Computed values

Task: estimate the r²SCAN result for Zr3Ru2OsB3(100) in P2/m, no. 10.
Answer: surface energy per unit area 3.02 J/m2

Task: estimate the r²SCAN result for LiBeN(110) in F-43m, no. 216.
Answer: surface energy per unit area 0.97 J/m2

Task: estimate the r²SCAN result for TaNb5C6(131) in C2/m, no. 12.
Answer: surface energy per unit area 1.59 J/m2

Q: What does r²SCAN give for Y3BiS6(332) in Ia-3, no. 206?
A: The surface energy per unit area is 0.59 J/m2.

Task: estimate the r²SCAN result for Cu2ZnSiTeSe3(001) in Cm, no. 8 (remark: may be polar).
Answer: surface energy per unit area 0.87 J/m2

Q: What does r²SCAN give for LaSmAl2O6(001) in Pmn2_1, no. 31?
A: The surface energy per unit area is 1.79 J/m2.

Task: estimate the r²SCAN result for VSbO5(211) in P2_12_12_1, no. 19 (remark: may be polar).
Answer: surface energy per unit area 1.00 J/m2

Task: estimate the r²SCAN result for TiTa2W3Re4(11-23) in R-3m, no. 166.
Answer: surface energy per unit area 3.72 J/m2